[transition-state theory on r2SCAN+rVV10] a-HfO2 (6.7 OH/nm²), tetrakis(dimethylamido)hafnium adsorbed on a full inhibitor layer of dichlorodimethylsilane (bound by SiMe2Cl2 + H* → SiC2H6Cl* + HCl; 3.3 per nm²), less one molecule per cell,, cell footprint 1.19 nm² (remark: not checked against measurements; one patch of a glass that a learned potential made; with estimated vibrations): Arrhenius activation energy of molecular desorption (250 °C) = 0.64 eV, log10 of the prefactor of molecular desorption in s⁻¹ (250 °C) = 19.1, log10 of the rate constant of molecular desorption in s⁻¹ (150 °C) = 11.4, log10 of the rate constant of molecular desorption in s⁻¹ (250 °C) = 12.9
[transition-state theory on rev-vdW-DF2//r2SCAN+rVV10] bare TaN(100) (cubic, distorted), bis(acetylacetonato)dioxomolybdenum adsorbed, cell footprint 1.54 nm² (remark: not checked against measurements; a structure isn't fully relaxed; crowded by its periodic images; its electronic state is in doubt; the adsorbed molecule has a nearly broken bond; the ideal slab's distortion is peculiar to this cell): Arrhenius activation energy of molecular desorption (250 °C) = 7.10 eV, log10 of the rate constant of molecular desorption in s⁻¹ (150 °C) = -60.9, log10 of the rate constant of molecular desorption in s⁻¹ (250 °C) = -44.7, log10 of the rate constant of molecular desorption in s⁻¹ (350 °C) = -33.8, log10 of the rate constant of molecular desorption in s⁻¹ (450 °C) = -25.9
[transition-state theory on rev-vdW-DF2//r2SCAN+rVV10] clean Ru(0001), HfCl4 adsorbed on a full inhibitor layer of imidazole (bound by imidazole → C3H3N2* + ½ H2; 4.4 per nm²), cell footprint 1.57 nm² (remark: not checked against measurements; with estimated vibrations): Arrhenius activation energy of molecular desorption (250 °C) = 1.30 eV, log10 of the rate constant of molecular desorption in s⁻¹ (150 °C) = 1.5, log10 of the rate constant of molecular desorption in s⁻¹ (250 °C) = 4.4, log10 of the rate constant of molecular desorption in s⁻¹ (350 °C) = 6.4
[transition-state theory on optB88-vdW//r2SCAN+rVV10] clean (100) surface of TiN, Mo(CO)6 adsorbed on a full inhibitor layer of iodoethane (bound by EtI → C2H5* + I*; 1.7 per nm²), cell footprint 1.78 nm² (remark: not checked against measurements; its electronic state is in doubt; with estimated vibrations): Arrhenius activation energy of molecular desorption (250 °C) = 1.34 eV, log10 of the rate constant of molecular desorption in s⁻¹ (150 °C) = 2.9, log10 of the rate constant of molecular desorption in s⁻¹ (250 °C) = 6.0, log10 of the rate constant of molecular desorption in s⁻¹ (350 °C) = 8.0